monoclinic CsInTe₂ [C2/c]; r²SCAN+rVV10; theoretical E_gap: 1.91 eV; vs measured: CsInTe2 (I4/mcm): band gap = 2.16 eV
triclinic Al₂TeS₅ [P1]; r²SCAN+rVV10; V/N: 24.3 Å³/atom
tetragonal Y₂BeO₄ [I4/mmm]; r2SCAN meta-GGA; shear modulus: 128 GPa; modulus of elasticity in tension: 316 GPa
monoclinic Ca₃CTe [C2/m]; r2SCAN meta-GGA; V/N: 31.9 Å³/atom
tetragonal La₅Mn₃N₈ [P4/mmm]; r²SCAN with spin-orbit coupling in second variation; orbital magnetic moment of the most magnetic atom (r2SCAN): -0.003 μB
BrF3 [Cmc21]; diffusion Monte Carlo on cohesion (with LDA's fixed nodes); atomisation energy per atom calculated with diffusion QMC: 1.76 eV/atom
cubic Zn₄Sn₅Bi₆Te [F4̄3m]; r²SCAN+rVV10; formation energy from the elements: -0.01 eV/atom
trigonal Hf₂VRu₃ [P3̄m1]; r2SCAN meta-GGA; shear modulus: 97 GPa; modulus of elasticity in tension: 252 GPa
cubic LiCo₃C [Pm3̄m]; r2SCAN meta-GGA; crystallographic density Dx: 6.11 g cm⁻³; energy of cohesion: 4.53 eV/atom; DOS at the Fermi level: 0.319 per eV per atom
MgVO2 [I41/amd]; r²SCAN+U; V/N: 9.7 Å³/atom
orthorhombic GaGeF₇ [Imma]; a learned potential, harmonic, on a structure that the potential relaxed and DFT didn't; frequency of the softest zone-centre optic mode with a machine-learning interatomic potential (negative when imaginary): 67 cm-1; ω_max(Γ) (MLIP, no LO-TO splitting): 799 cm-1; lowest vibrational wavenumber among modes that double the unit cell (machine-learned force field, negative when imaginary): 29 cm-1; imaginary soft-mode frequency from an ML potential (most negative value, 0 if none): 0 cm-1; highest phonon frequency from a machine-learned interatomic potential: 828 cm-1; ⟨ωph⟩ (ML potential): 340 cm-1
tetragonal NiGe₆ [I4/mmm]; r2SCAN meta-GGA; crystallographic density Dx: 6.38 g cm⁻³; E_compound − E_competing phases: 286 meV per atom; energy of cohesion: 3.78 eV/atom; DOS at the Fermi level: 0.33 per eV per atom